Calculated properties

| formula | space group | case | method | remark | result |
|---|---|---|---|---|---|
| rhombohedral Zr4CuAu3AlGa3 | R3m | - | PBEsol | - | compression modulus 127 GPa |
| hexagonal Ag3Al | P-6m2 | (11-20)-oriented surface, film thickness 7.2 Å | r2SCAN | - | work function Φ 4.3 eV |
| ordered W0.75Mo0.25C | - | (100) film, t_film ≈ 7 Å, surface ∥ parent {11-20}_hex, V replacing the outermost Mo | HSE06 | - | calculated E_g 0.0 eV |
| monoclinic Mn2Ni4Zn3 | C2/m | (001)-oriented surface, film thickness 22.1 Å | HSE06 | - | average DOS within approximately ±0.2 eV of the Fermi level 0.317 states/eV per atom; spin polarization near the Fermi level -28.77 %; highest spin magnetic moment among all atomic sites 4.018 μ_B |
| hexagonal Ca6NiAs2 | P-62m | (10-10)-oriented surface, film thickness 20.4 Å | PET-OMat-S (machine-learned potential) | - | surface energy 0.4 J m⁻² |
| orthorhombic Sr2Pt5Ag5 | Pmmm | Li on the Ag site (Li(Ag)) (12-fold site), 1/10 substitution | PBEsol | - | substitution energy E_sub -0.6 eV |
| orthorhombic Ir3Zn | Imm2 | (100)-oriented surface, film thickness 8.2 Å | r2SCAN | - | work function Φ 4.8 eV |
| monoclinic Mo2SSe2Te | Cm | sheet, number of layers: 4 | mTASK | doubtful | IP 4.6 eV |
| cubic Ba2CaFeO6 | Fm-3m | - | BEEF-vdW | doubtful: it includes the strain energy of another functional's geometry | E_form -2.2 eV per atom |
| tetragonal Zr2AgAl | P4/mmm | - | HSE06 | - | average DOS within approximately ±0.4 eV of the Fermi level 0.647 states/eV per atom |
| orthorhombic Cd2Hg3S3Se2 | Imm2 | - | HISS | - | calculated widest DOS gap near the Fermi level E_F 1.138 eV; calculated E_gap (HOMO-LUMO) 1.138 eV |
| orthorhombic ordered Ta0.5Nb0.5Mo | Cmm2 | (010)-oriented surface, film thickness 4.6 Å | r2SCAN | - | average DOS within approximately ±0.2 eV of the Fermi level 1.149 states/eV per atom |